- WMo₂SnSe₈ (space group P6̄m2): DFT (PBE) density of states within about 0.4 eV of the Fermi level 0.194 states/eV per atom
- TiW₃Al₂C₂ (space group P6̄m2): AM05 density of states within about 0.4 eV of the Fermi level 0.537 states/eV per atom